First-principles data

compound  space group  case  functional  result
Y5N  #166  (11-20) face, slab thickness = 3.5 Å  r2SCAN meta-GGA  work function Φ 2.85 eV
CaZn2AlSi  -  (100) surface slab, ~12 Å thick ({100} of the parent tetragonal lattice)  HSEsol+SOC  work function Φ 4.04 eV
CaSc2Pd2  #127  (100) face, slab thickness = 7.8 Å  HISS  density of states within about 0.2 eV of the Fermi energy 0.669 states/eV per atom
Cs2BaSrTe2F2  #99  -  SCAN0  cell volume per atom 32.8 Å3/atom